DFT results

Fe2Se3O9 (P6_3/m, #176), uniaxially strained by +1.5% along [0001] | r2SCAN (remark: not the ground state) | mean strain normal to the load axis: -0.318 %
anatase TiO2, uniaxially strained by +1% along [001] | LDA | mean strain normal to the load axis: -0.282 %
beta-Ge3N4 (P63/m), +0.5% uniaxial strain along [1-100] | PBEsol | mean strain normal to the load axis: -0.152 %
magnesium zinc oxide MgZnO2 (R-3m, #166), uniaxially strained by +2% along [0001] | PBEsol | mean strain normal to the load axis: -0.458 %
CuS (P42/mmc), +1.6% uniaxial strain along [100] | PBEsol (remark: doubtful) | mean strain normal to the load axis: -0.293 %
cobalt nickel titanium oxide CoNiTi2O6 (R3, #146), uniaxially strained by +2.4% along [0001] | r2SCAN (remark: not the ground state) | mean strain normal to the load axis: -0.560 %
indium gallium aluminum oxide In2GaAlO6 (R3, #146), uniaxially strained by +1% along [0001] | PBEsol | mean strain normal to the load axis: -0.194 %
tungsten molybdenum nitride W3Mo5N8 (C2/m, #12), uniaxially strained by -1% along [001] | r2SCAN (remark: doubtful: the cell may not be fully relaxed) | mean strain normal to the load axis: 0.180 %
scandium indium nitride Sc2InN3 (I4/mmm, #139), uniaxially strained by -1.5% along [001] | PBE | mean strain normal to the load axis: 0.418 %
tantalum niobium vanadium nitride Ta2Nb3VN6 (P3m1, #156), uniaxially strained by +2% along [1-100] | PBEsol | mean strain normal to the load axis: -0.432 %
gallium scandium oxide GaScO3 (R3c, #161), uniaxially strained by +1.6% along [11-20] | PBE | mean strain normal to the load axis: -0.516 %
TlGaSSe (P-6m2, #187), uniaxially strained by -2% along [1-100] | PBE+D3(BJ) | mean strain normal to the load axis: 0.552 %
copper indium gallium telluride Cu2InGaTe4 (I-4, #82), uniaxially strained by +1.5% along [001] | PBEsol | mean strain normal to the load axis: -0.542 %
α-BiB3O6 (C2, #5), uniaxially strained by -0.8% along [001] | PBEsol | mean strain normal to the load axis: -0.045 %
HfZrSe4 (I-4m2), -1.5% uniaxial strain along [001] | PBEsol | mean strain normal to the load axis: 0.099 %
TiNb2CN2 (I4mm, #107), uniaxially strained by -0.8% along [001] | PBE | mean strain normal to the load axis: 0.130 %
WSiC2 (P3m1, #156), uniaxially strained by -0.5% along [11-20] | PBEsol | mean strain normal to the load axis: 0.113 %
HfZrS3Se (P3m1, #156), uniaxially strained by -1% along [0001] | PBE+D3(BJ) | mean strain normal to the load axis: 0.062 %
HfZr3O8 (P-4m2), -2% uniaxial strain along [110] | PBEsol | mean strain normal to the load axis: 0.458 %
1T-HfS2 (P-3m1), +2% uniaxial strain along [11-20] | PBE+D3(BJ) | mean strain normal to the load axis: -0.353 %
intermetallic Co2NiAg (P3m1, #156), uniaxially strained by +0.5% along [0001] | PBEsol | mean strain normal to the load axis: -0.108 %
cadmium cobalt oxide CdCoO2 (P-4m2, #115), uniaxially strained by -0.5% along [110] | PBEsol | mean strain normal to the load axis: 0.238 %
ferroelectric LiNbO3 (R3c, #161), uniaxially strained by +1.2% along [0001] | PBE | mean strain normal to the load axis: -0.288 %
Co3Ge2Se2 (R-3m), -1.2% uniaxial strain along [0001] | PBEsol | mean strain normal to the load axis: 0.340 %
intermetallic Mn2Co3Ni3 (P-4m2, #115), uniaxially strained by +2% along [001] | PBE | mean strain normal to the load axis: -0.619 %
GeSi2 (P3m1, #156), uniaxially strained by -1% along [0001] | PBEsol | mean strain normal to the load axis: 0.181 %
Ga4TeSeS2 (P3m1, #156), uniaxially strained by -1% along [1-100] | PBE+D3(BJ) | mean strain normal to the load axis: 0.248 %
Ba3SrNb2O9 (P63/mmc), -1.5% uniaxial strain along [1-100] | PBEsol | mean strain normal to the load axis: 0.479 %
Mg2ZnO3 (P-3m1), -0.8% uniaxial strain along [0001] | r2SCAN | mean strain normal to the load axis: 0.164 %
cadmium scandium indium oxide CdScInO4 (R3m, #160), uniaxially strained by -1.5% along [0001] | PBE | mean strain normal to the load axis: 0.416 %
TiWCr2C2 (P4mm), -1.5% uniaxial strain along [110] | PBEsol | mean strain normal to the load axis: 0.301 %
alpha-Zr (P6_3/mmc, #194), uniaxially strained by +1% along [0001] | PBE | mean strain normal to the load axis: -0.327 %